First-principles data

Calculations on a neutral nickel vacancy defect in MgScNi4 (space group F-43m) (periodic cell with 24 atoms) with r2SCAN yield an avg. 1NN radial relaxation around the defect (+ outward, − inward) of -0.009 Å and a maximum change in position of a host atom of 0.019 Å.
Calculations on an arsenic-on-oxygen substitution in pyrite-type tin(IV) oxide (space group Pa-3) (1-in-16 replacement) with MACE-MPA-0 (machine-learned potential) yield a substitutional energy of 6.49 eV.
With r2SCAN, we obtain for FePdNi3 (space group P-1) a formation energy per atom of -0.05 eV atom⁻¹.
Calculations on SnGeTe2 (space group Pmc2_1) with r2SCAN+rVV10 yield a formation energy per atom of -0.13 eV atom⁻¹.
Calculations on Nb4MoSSe9 (space group R3m) with r2SCAN+D3(BJ) (remark: doubtful) yield a formation energy per atom of -0.97 eV atom⁻¹.
With r2SCAN, we obtain for CaPdAl2Ge (space group Fmm2) a lattice parameter a of 5.750 Å, a unit cell dimension b of 5.757 Å, a lattice parameter c of 11.46 Å, a volumetric mass density of 4.782 g/cm3, a mean distance to the closest neighbouring atom of 2.634 Å and a mean interatomic distance between germanium and its 5 nearest neighbouring atoms of 2.638 Å.
With HSEsol+SOC, we obtain for the (110) surface plane of LaYPdCu (space group F-43m) (7.5 Å thick film) (remark: doubtful) an average DOS within approximately ±0.2 eV of the Fermi level of 0.618 states/eV per atom.
Calculations on the (100) surface of MoNiSi (space group Pnma) (11.9 Å film) with r2SCAN+rVV10 yield an average DOS within approximately ±0.2 eV of the Fermi level of 0.616 states/eV per atom.
With PBEsol, we obtain for the (001) surface plane of SrMnZrN3 (space group P2_1/m) (14.6 Å thick film) an electron work function of 2.81 eV.
Calculations on Sc2Pt4SiGe (space group Amm2) with rSCAN yield an average DOS within approximately ±0.4 eV of the Fermi level of 0.285 states/eV per atom.
Calculations on FrRb3Se2 (space group P-4m2) with r2SCAN yield a lattice parameter a of 5.804 Å and a lattice parameter c of 8.207 Å.
With HSE06, we obtain for CsRbGd2Se4 (space group P2/m) a magnetic moment of 1.75 μB per atom.